## Cs6ZnTl6Ge6 [Pa-3]
r2SCAN meta-GGA results
magnetic moment: 0.00 μB/atom

## Sc6Mg2Zn(110) [I4/mmm, tetragonal]
DFT-LDA results
work function: 3.50 eV

## CsMgF3 [R-3m, rhombohedral]
HSE06 hybrid DFT results
formation energy: -3.34 eV/atom

## TiMo2C3 [R-3m, rhombohedral]
r2SCAN meta-GGA results
magnetic moment: 0.00 μB/atom